With r2SCAN meta-GGA, we obtain for an In atom (bonded to 6 O; 3.44 Å from the defect) at an O vacancy holding one H (charge -1; as H on metal; the missing O was bonded to 2 Ga and 1 Zn; nearest metals Ga at 1.6 Å, Zn at 1.6 Å, Ga at 1.9 Å, Zn at 3.6 Å and Ga at 3.8 Å) in amorphous InGaZnO4 (a-InGaZnO4) (remark: not checked against measurements; a learned potential made the glass; metals trap two of the electrons, and in HSE06 such forms are almost never as stable as charge +1; includes a lasting rearrangement of the glass; without the cell's charged background, about 0.2 eV higher per unit of positive charge; with the core hole its sign may differ) an In 1s XPS binding energy shift (initial-state approximation) referenced to the mean of all In sites in the defect-free film of -0.15 eV and an In 1s binding energy shift in the initial-state approximation, relative to the same atom without the defect of 0.02 eV.